DFT results

r2SCAN+rVV10 run on As2Se3 (#12), hydrogen dopant on a selenium site, on the 4i site with 3 As neighbours at a mean 2.64 Å finished: distance between H and its nearest neighbor As in the +1 charge state = 1.56 Å, magnitude of the H displacement from its lattice site for defect charge +1 = 1.01 Å, distance between H and its nearest neighbor As in the -1 charge state = 1.55 Å, magnitude of the H displacement from its lattice site for defect charge -1 = 1.07 Å